Calculated properties

Q: What does r2SCAN meta-GGA give for Sr₂BaCsGe₄ in Cmm2?
A: The average volume per atom is 35.6 Å³/atom.

Q: What does r2SCAN+U give for TaTi₃CoO₁₀ in P1̄?
A: The maximum local moment m_max is 2.94 μB, the magnetization is 0.00 T and the energetic preference for ferromagnetism over the lowest-lying alternative ordering is -140.3 meV per magnetic atom.